{"formula": "regular Ge-Ge bond with added NH near the interface of nitrided GeO2 on Ge(001)", "case": "1.1 Å into the Ge from interface 2", "xc": "hybrid DFT (HSE06)", "remark": "one site in one model; its rebonding leaves an atom further out short of a bond; a lower structure may be missing; a nearby site is lower; a lower state of another sort isn't counted; not checked against measurements", "binding energy (positive if bound) relative to a free NH radical, charge +1 before and after [eV]": 3.70}
{"formula": "O vacancy with extra NH, near the a-HfO2/a-SiO2 interface", "case": "0.3 Å into the amorphous HfO2 from interface 1", "xc": "hybrid DFT (HSE06)", "remark": "one site in one model; a lower structure may be missing; not checked against measurements", "binding energy (positive if bound) relative to a free NH radical, charge +2 before and after [eV]": 1.90, "BE w.r.t. free NH radical (E_F at amorphous HfO2 VB maximum, positive = bound) [eV]": 1.90, "binding energy with respect to the gas-phase NH radical (positive when bound) for a Fermi level in the middle of the amorphous HfO2 band gap [eV]": 5.25}
{"formula": "O vacancy with extra NH, near the a-La2O3/a-SiO2 interface", "case": "0.5 Å into the amorphous La2O3 from interface 1", "xc": "HISS", "remark": "one site in one model; a nearby site is lower; a lower state of another sort isn't counted; a lower structure may be missing; the passivant doesn't stay bonded at the defect; includes a wider rearrangement of the stack; an unsure charge correction; its depth differs with its charge; not checked against measurements", "BE w.r.t. free NH radical (E_F at amorphous La2O3 VB maximum, positive = bound) [eV]": 13.03}
{"formula": "O vacancy with added NH near the interface of amorphous Al2O3 on ZnO(11-20)", "case": "0.5 Å into the amorphous Al2O3 from interface 1", "xc": "DFT (r2SCAN)", "remark": "one site in one model; a lower structure may be missing; its depth differs with its charge; not checked against measurements", "binding energy (positive if bound) relative to a free NH radical, charge +2 before and after [eV]": 1.70, "E_b (positive = bound) vs. free NH radical, E_F = E_VBM of ZnO [eV]": 1.70}
{"formula": "As vacancy with added NH near the interface of Al2O3 on As-terminated In0.5Ga0.5As(001)", "case": "1.1 Å into the In0.5Ga0.5As from interface 1, the upper As-terminated (001) face of In0.5Ga0.5As against Al2O3", "xc": "DFT (r2SCAN)", "remark": "one site in one model; not checked against measurements", "binding energy (positive if bound) relative to a free NH radical, charge +1 before and after [eV]": 5.11, "E_b (positive = bound) vs. free NH radical, E_F = E_VBM of In0.5Ga0.5As [eV]": 5.11, "energy released on binding a free NH radical, Fermi level at the middle of the In0.5Ga0.5As band gap [eV]": 5.11, "binding energy (positive if bound) relative to a free NH radical, Fermi level at the CBM of In0.5Ga0.5As [eV]": 5.11}